Calculated properties

Q: What does RPBE give for CsCl-structured IrAl(110) on both sides of 7.9 F atoms per square nanometre (listed from the bottom up, close-packed rows parallel) (remark: the same calculation in r2SCAN missed its lab check; an idealized interface; the parted faces rebuild; a lower structure may exist)?
A: The W_sep (weakest cleavage plane) is 1.74 J m⁻².

Task: estimate the RPBE result for the bcc W(001) / 14.9 O atoms per nm² / bcc W(001) junction (listed from the bottom up, close-packed rows parallel) (remark: the same calculation in r2SCAN missed its lab check; an idealized interface).
Answer: W_sep (weakest cleavage plane) 1.57 J m⁻²

Task: estimate the DFT (r2SCAN) result for the hcp Ru(0001) / 7.3 F atoms per nm² / CsCl-type NiAl(110) junction (listed from the bottom up, matched at 13:7 surface cells, strained by up to 1.1%, close-packed rows parallel) (remark: this method missed its lab check; an idealized interface; the parted faces rebuild; it has moments that may be an artifact; a lower structure may exist).
Answer: W_sep (weakest cleavage plane) 2.21 J m⁻²

Task: estimate the RPBE result for the C54 TiSi2(001) / 7.7 N atoms per nm² / bcc Mo(110) junction (listed from the bottom up, matched at 4:11 surface cells, strained by up to 2%, each crystal's close-packed rows turned from the last one's by 13°, with a the shortest axis and c the longest) (remark: the same calculation in r2SCAN missed its lab check; an idealized interface; the parted faces rebuild; a lower structure may exist).
Answer: W_sep (weakest cleavage plane) 2.22 J m⁻²

Task: estimate the DFT (r2SCAN) result for the Σ57 (445)[1-10] symmetric tilt grain boundary in fcc Rh (remark: not checked against measurements).
Answer: work of separation (W_sep) 3.68 J m⁻²

Q: What does RPBE give for the fcc Cu(111) / 7.5 B atoms per nm² / fcc Cu(111) junction (listed from the bottom up, close-packed rows parallel, the two leads aligned) (remark: the same calculation in r2SCAN missed its lab check; an idealized interface; the parted faces rebuild)?
A: The W_sep (weakest cleavage plane) is 1.92 J m⁻².

Q: What does DFT (r2SCAN) give for (20-21)[1-210] STGB in hcp Ru (remark: not checked against measurements)?
A: The work of separation (W_sep) is 5.50 J m⁻².

Q: What does DFT (PBEsol) give for the Σ83 (119)[1-10] symmetric tilt grain boundary in fluorite NiSi2 (remark: not checked against measurements)?
A: The work of separation (W_sep) is 2.67 J m⁻².

Q: What does DFT (PBEsol) give for the (102) twin interface in NiSi (MnP type) (remark: not checked against measurements)?
A: The work of separation (W_sep) is 3.69 J m⁻².

Task: estimate the DFT (r2SCAN) result for the Σ5 (210)[001] symmetric tilt grain boundary in rutile TiO2 (remark: not checked against measurements; may depend on the cell's size; a lower structure may exist).
Answer: work of separation (W_sep) 1.20 J m⁻²

Q: What does DFT (PBEsol) give for the Σ17 (410)[001] symmetric tilt grain boundary in rutile SnO2 (remark: not checked against measurements; a lower structure may exist; may depend on the cell's size)?
A: The work of separation (W_sep) is 1.36 J m⁻².

Q: What does RPBE give for the (32-51) twin interface in MoP (WC type) (remark: not checked against measurements)?
A: The work of separation (W_sep) is 2.65 J m⁻².

Q: What does DFT (PBEsol) give for the (111)-oriented CoSi2–O–CoSi2 sandwich with Si-terminated CaF2-structure leads and 14.7 interlayer atoms per nm² (listed from the bottom up, close-packed rows parallel, the two leads twinned) (remark: the same calculation in r2SCAN missed its lab check; an idealized interface; the parted faces rebuild)?
A: The W_sep (weakest cleavage plane) is 1.19 J m⁻².

Task: estimate the RPBE result for the [010] symmetric tilt grain boundary with (305) boundary plane in C11b MoSi2 (remark: not checked against measurements; a lower structure may exist).
Answer: work of separation (W_sep) 2.78 J m⁻²

Q: What does DFT (PBEsol) give for the Σ27 (115)[1-10] symmetric tilt grain boundary in fcc Ir (remark: not checked against measurements)?
A: The work of separation (W_sep) is 4.94 J m⁻².

Task: estimate the RPBE result for the Σ77 (8-23)[11-2] symmetric tilt grain boundary in fcc Al (remark: not checked against measurements).
Answer: work of separation (W_sep) 1.38 J m⁻²